DFT results

When the reaction SiH3CH3(g) → SiH2CH3* + H* (dissociative adsorption) at facing atoms of two dimer rows (bare Si and bare Si) on clean Si(001)-2×1 (2.36 nm² cell) is calculated with transition-state theory on r2SCAN+rVV10 (remark: this method missed its lab check on barriers; a lower path may exist; a state with two lone dangling bonds may have a lower, spin-polarized form), the log10 of the rate in s⁻¹ per unoccupied site for gas-phase reactant at 1 Torr crossing the barrier at 600 °C is 4.4, the log10 of the rate in s⁻¹ per unoccupied site for gas-phase reactant at 1 Torr crossing the barrier at 800 °C is 3.9, the log10 of the rate in s⁻¹ per unoccupied site for gas-phase reactant at 1 Torr crossing the barrier at 1000 °C is 3.7, the log k (base 10, s⁻¹) referenced to the adsorbed state, T = 400 °C is 11.8, the log k (base 10, s⁻¹) referenced to the adsorbed state, T = 600 °C is 11.8 and the log k (base 10, s⁻¹) referenced to the adsorbed state, T = 800 °C is 11.9.

We ran ωB97M-V/SMD//B3LYP-D4 on the breaking of the Si-O bond in a cluster model of SiO2, Si(OSiH3)2F-OSiH3, on reaction with HF2⁻ in the aqueous phase (explicit solvation by 3 further H2O, 1 mol dm⁻³ etchant, associative mechanism as an alternative to the lowest route found) (remark: this method missed its lab check) and found that its largest free energy barrier at 25 °C measured from the reactants or any preceding minimum is 47.6 kJ/mol.

When a surface Ga atom (bonded to 3 O, and to O of the adsorbate; 1.3 Å below the adsorbate-free surface's top heavy atom) beside intact adsorbed hexafluoroacetylacetone (enol) on amorphous InGaZnO4 with 6.9 OH groups/nm² (surface coverage 0.86 nm⁻²) is calculated with HSE06 ΔSCF on r2SCAN+rVV10 geometries (remark: its lab check passed, but had no case like this; one small patch, and a learned potential made the glass; the surface is metastable, as it has a lower form; its calibration, in a metal, may not carry over; at best metastable, as a reacted form is lower; a bond of the surface opens), the Ga 2p3/2 BE (vs. E_vac of the adsorbate-free surface, one-point calibration to experiment) is 1122.74 eV.

We ran HSE06-D3(BJ)//r2SCAN+rVV10 with a ωB97M-V cluster correction on the reaction PH3(g) → PH2* + H* (dissociative adsorption; PH2 goes to the Si atom and H to the Ge atom) at two bonded surface atoms (bare Si and bare Ge) on otherwise H-covered Si(110) (1.25 nm² cell) (remark: r2SCAN+rVV10 missed its lab check on barriers) and found that its activation energy with respect to the adsorbed reactant is 1.03 eV, its ETS − E(separated reactants) is -0.06 eV and its activation energy of the reverse reaction is 2.00 eV.

When RhSi (P2_1/c) (crystal structure from r²SCAN, cell edges a, b, c in order of increasing length) is calculated with r2SCAN, the resistivity times electron mean free path (same λ for all states, from the directional mean of the conductivity) is 97.8 ×10⁻¹⁶ Ω m².

When F_i in the W(110)/a-HfO2/W(110) stack with 6.2 excess O per nm² (2.2 Å from the outermost atomic plane of the electrode at interface 1, 8.8×10¹³ cm⁻²) is calculated with HSE06 (remark: one site in one model; not checked against measurements), the E_f(EF,electrode) relative to molecular F2 is -3.86 eV.

We ran HSE06 on r2SCAN geometries on an O atom (bonded to 1 In, 1 Ga and 1 Zn; to 2 In and 2 Zn without the defect; 3.49 Å from the defect) at interstitial H (charge -1; as a hydroxyl; nearest metals Zn at 2.5 Å, Ga at 2.5 Å, Zn at 2.5 Å, In at 2.6 Å and In at 2.8 Å) in amorphous multicomponent oxide with In, Ga and Zn cations in a mole ratio of 3:1:1 (remark: such values missed their lab check; a learned potential made the glass; it may ionize in a larger cell; metals trap two of the electrons, and in HSE06 such forms are almost never as stable as charge +1; includes a lasting rearrangement of the glass) and found that its C_Q(¹⁷O) is 4.69 MHz.

We ran PBEsol on cubic zinc-blende Al0.67Sc0.33N with 8.33% of the cations substituted by Lu (zero stress, one Al28Sc16Lu4N48 special quasirandom structure (SQS)) (remark: not checked against measurements) and found that its cell length a is 4.590 angstrom.

We ran RPBE//rev-vdW-DF2 on the reaction Mo(C6H6)* → Mo(cyclo[CCHCHCHCHCH])* + H* on Mo(110) (remark: this method puts whole depositions too far uphill) and found that its reaction energy relative to isolated adsorbed species, without coadsorbate interactions is -0.36 eV.

When an isolated pair of neutral Li and Be atoms (lowest electronic state found, relative to the separate atoms) is calculated with scalar-relativistic CCSD(T) (remark: not checked against measurements), the E_int at R = 2 Å is 0.257 eV and the E_int at R = 2.2 Å is -0.098 eV.

We ran r2SCAN+rVV10//rev-vdW-DF2 on Si2H6 on Si-terminated tetragonal MoSi2(112) with 19.4 preadsorbed Mo atoms per nm² (surface cell area 1.24 nm²) (remark: the same calculation in rev-vdW-DF2 missed its lab check on clean surfaces; the surface itself rearranges; the layer rearranges into a lower form than its reference; an adsorbed state may be short-lived; it may split as it lands) and found that its adsorption energy E_ads (negative = bound) is -3.57 eV.

We ran binary-encounter-Bethe (BEB) theory on Hartree-Fock orbitals with an ωB97M-V threshold on gaseous Se(NMe2) (name: (dimethylamido)selenium) (remark: not checked against measurements) and found that its ⟨σ_ion v⟩ for Maxwellian electrons at kT_e = 2 eV is 7.2e-16 m³/s, its ⟨σ_ion v⟩ for Maxwellian electrons at kT_e = 3 eV is 4.2e-15 m³/s, its ⟨σ_ion v⟩ for Maxwellian electrons at kT_e = 5 eV is 2.1e-14 m³/s and its ⟨σ_ion v⟩ for Maxwellian electrons at kT_e = 10 eV is 9.3e-14 m³/s.

We ran optB86b-vdW on r2SCAN geometries on Mg on Cu's site in CuAl2 (I4/mcm) (remark: not checked against measurements) and found that its solution energy of Mg relative to bulk Mg and bulk Cu is 1.48 eV.

We ran DD-PBE0 on HSE06 geometries on a Hf_i center in monoclinic HfO2 (P2_1/c) (charge +3, spin 1/2, about C1 symmetry, nucleus: O with 4 Hf at 2.04 to 2.22 Å, 2.04 Å from the atom with the most spin) (remark: the sign means little, as η is near 1) and found that its ¹⁷O quadrupolar coupling constant CQ is -1.65 MHz.

We ran rev-vdW-DF2 on CH3F adspecies on the Si-terminated (011) surface of IrSi (cell axes b < a < c) (remark: this method missed its lab check on binding energies) and found that its harmonic ΔG_ads at 200 °C, 10 Pa is 0.70 eV, its harmonic ΔG_ads at 300 °C, 10 Pa is 0.90 eV and its harmonic ΔG_ads at 400 °C, 10 Pa is 1.10 eV.

We ran ωB97M-V//ωB97X-D3(BJ) on CHF3⁺ → CHF2⁺ + F (gas phase) (remark: not checked against measurements) and found that its energy change on dissociation at 0 K is 0.58 eV.